r2SCAN+rVV10 gives R-3c PrAlO3(01-12) on I41/a CaWO4(001) a closest atomic contact across the interface of 2.22 Å.
HSE predicts that Si→Ga substitution at the Er3Si5(0001)/Si(111) junction interface (1.3×10¹⁴ per cm²) (remark: a nearly equal site gives another shift; an idealized interface; the same calculation in r2SCAN failed its lab check) has an n-type Schottky barrier height of 0.42 eV and a p-type Schottky barrier height of 0.73 eV.
r2SCAN+rVV10 gives Pd2Si (10-10) on top of BaNiF6 (11-20) a closest atomic contact across the interface of 1.64 Å and an interfacial dipole of -2.35 eV.
r2SCAN+rVV10 predicts that Pm-3m YAg(110) on P21/c As2Se3(010) (remark: this method failed a lab check: work of separation) has an interfacial work of separation of 3.00 J m⁻².
r²SCAN gives La0.7Mg0.3O1.35 on top of GaN (remark: a learned potential made the glass) a density ρ of the insulating film of 5.344 g/cc and a gate dielectric optical permittivity ε_opt of 3.833.
r2SCAN+rVV10 gives Ba3As2O8 (01-15) on top of AgAlSe2 (103) an interfacial work of separation of 1.24 J m⁻², a closest atomic contact across the interface of 1.81 Å and an interfacial dipole of -2.07 eV.
r2SCAN with HSE06 band edges predicts that an YIn3 contact to β-Ga2O3 (001) (remark: this method failed its lab check) has an n-type SBH of -0.12 eV and a p-type SBH of 4.31 eV.
r²SCAN gives a Ti contact to ZnS (110) a γ_int of -1.39 J m⁻².